With PBEsol ΔSCF on r2SCAN+rVV10 geometries, we obtain for a surface O atom (bonded to H and Si, and to Hf of the adsorbate; donating an H bond to O; 0.9 Å below the adsorbate-free surface's top heavy atom) beside reacted Hf(NEtMe)4 (turned into C12H33HfN4 (with H from the slab, on O)) on am-SiO2 with a surface OH concentration of 4.1 per nm² (coverage 0.69 × 10¹⁴ cm⁻²) (remark: its lab check passed, but had no case like this; one small patch, and a learned potential made the glass; the surface is metastable, as it has a lower form; other products may be lower) an O 1s binding energy (referenced to the vacuum level of the adsorbate-free surface, calibrated to one measured line) of 537.89 eV and an O 1s BE shift from the substrate signal of -0.27 eV.